Simulation summary

With r2SCAN, we obtain for the gold gallium antimonide Au6Ga2Sb (C2/m) a resistivity × MFP, worst axis of 19.3 ×10⁻¹⁶ Ω m².

With r2SCAN + SOC, we obtain for inverse Heusler Fe2NiAl an orbital moment of Ni for a-axis magnetisation of 0.030 Bohr magnetons.

Calculations on Cs2Gd6N2Te7 (C2/m) with r2SCAN+rVV10 shifted to the HSE06 gap yield a calculated onset energy in excess of the band gap Eg of 0.08 eV, a direct absorption onset at α = 10 μm⁻¹ of 2.74 eV, an α_direct at λ = 589 nm of 4.9 per μm and a maximum theoretical PV efficiency for a 0.5-micrometer-thick absorber (direct absorption only) of 27.9 %.

With r2SCAN+rVV10, we obtain for the barium lanthanum selenide Ba2La3Se6 (C2/m) a resistivity × MFP, worst axis of 50.7 ×10⁻¹⁶ Ω m².

Calculations on the lanthanum rhodium antimonide La2Rh6Sb (C2/m) with r2SCAN yield a resistivity × MFP, worst axis of 34.3 ×10⁻¹⁶ Ω m².

With r2SCAN + SOC, we obtain for the potassium silver magnesium chloride K3AgMgCl6 (R-3m) a spin-splitting energy ΔE (VB) of 0.00 meV, a valence-band spin-splitting constant of 0.00 eV Å, a spin-splitting energy ΔE (CB) of 0.00 meV and a spin-splitting strength α in the conduction band of 0.00 eV Å.

Calculations on the 99Ru Mössbauer spectrum of Ru3PtGa4 (Pmmm) with r2SCAN yield an average isomer shift relative to Ru metal of -0.64 mm/s.

With r2SCAN, we obtain for the lanthanum ruthenium silicide La2Ru3Si (R-3m) a formation energy from the elements of -0.44 eV per atom.

Calculations on Ag2GaAlSe4 (I-4) with r2SCAN+rVV10 shifted to the HSE06 gap yield an ordinary index no at 589 nm (E ⊥ c) of 2.86 and a nc(589 nm) of 2.79.

With r2SCAN, we obtain for the chromium hafnium selenide CrHf3Se6 (R-3) a magnetic moment per atom of 0.00 μB/atom.

With r2SCAN, we obtain for Zr2CuAl (Amm2) a Vzz(Cu) of 5.85 ×10²¹ V/m², an EFG asymmetry parameter η at the Cu site of 0.16, an unsigned quadrupole coupling constant (QCC) of Cu of 31.1 MHz, a max. NQR freq. (Cu) of 15.6 MHz, a Vzz(Al) of 2.83 ×10²¹ V/m² and an EFG asymmetry parameter η at the Al site of 0.06.

Calculations on the silver vanadium oxide AgV2O6 (C2/c) with r2SCAN yield a dE_g/dP of -32.1 meV/GPa, a calculated volumetric deformation potential of the energy gap of 0.97 eV, a calculated direct-gap volume deformation potential aV of 0.07 eV, a d ln μ/d ln V of the magnetic moment μ of -0.13 and a bulk modulus under hydrostatic loading of 30.3 GPa.

With r2SCAN+U+rVV10, we obtain for the silver copper chloride Ag5CuCl8 (I-4) a resistivity × MFP, worst axis of 107 ×10⁻¹⁶ Ω m² and a transport spin polarization of -36 %.

With r2SCAN+rVV10, we obtain for C3H10Cu2N14 (P-1) an elastic constant C11 of 27.6 GPa, an elastic constant C12 of 13.6 GPa, an elastic constant C13 of 12.4 GPa, an elastic constant C22 of 27.6 GPa, an elastic constant C23 of 12.0 GPa and an elastic constant C33 of 30.2 GPa.

Calculations on C7H5Br2NO (P2_12_12_1) with r2SCAN+rVV10 shifted to the HSE06 gap yield a direct absorption onset at α = 1 μm⁻¹ of 4.96 eV, a calculated onset energy in excess of the band gap Eg of 0.04 eV, a direct absorption onset at α = 10 μm⁻¹ of 5.04 eV, an α_direct at λ = 589 nm of 0.00 per μm and a maximum theoretical PV efficiency for a 0.5-micrometer-thick absorber (direct absorption only) of 0.0 %.

Calculations on SrMgAsI (R-3m) with r2SCAN+rVV10 yield a density of states effective mass for electrons of 1.4 m₀, an effective conduction band density of states (300 K) of 4.3e+19 cm^-3, an energy distance from the lowest conduction band to the next of 0.50 eV, an effective mass (holes) of 1.4 m₀, a DOS effective mass m*_DOS (holes) of 2.6 m₀ and an effective density of states at the valence band edge at 300 K of 1.1e+20 cm^-3.

With r2SCAN, we obtain for BaY4S6 (Cmcm) an abs. cross section per particle volume (small sphere in water, 400–700 nm) of 7.1 μm²/μm³ and an abs. cross section per particle volume (small sphere in water, 700–1350 nm) of 22 μm²/μm³.

With r2SCAN, we obtain for intermetallic In3Ga3Bi (R-3) an In 5s PDOS per atom integrated over occupied states of 1.3, an In 5s-band center vs. EF (occupied states) of -4.52 eV, an In 5p PDOS per atom integrated over occupied states of 1.6, an In 5p-band center vs. EF (occupied states) of -3.77 eV, a Ga 4s PDOS per atom integrated over occupied states of 1.3 and a Ga 4s-band center vs. EF (occupied states) of -5.43 eV.

With r2SCAN, we obtain for the cesium nickel protactinium sulfide Cs2Ni2PaS4 (C2/m) an effective mass of electrons of 2.60 m₀.

Calculations on Cu3NbTeSe3 (R3m) with r2SCAN yield an effective mass of electrons of 1.10 m₀.

Calculations on V4InGeN2 (P-6m2) with r2SCAN yield an imaginary part of the interband dielectric function at 3 eV of 14 and an imaginary part of the interband dielectric function at 5 eV of 11.

With r2SCAN, we obtain for intermetallic MgRuAl4 (Pmma) a DOS at the Fermi level of 0.26 per eV per atom.

Calculations on USbAs (P4/nmm) with r2SCAN yield a N(EF) with SOC of 0.34 per eV per atom.

With r2SCAN+rVV10, we obtain for Ca3Te2Se (Immm) a dE_g/dP of -63.6 meV/GPa, a calculated volumetric deformation potential of the energy gap of 2.85 eV, a calculated direct-gap volume deformation potential aV of 1.55 eV and a bulk modulus under hydrostatic loading of 44.9 GPa.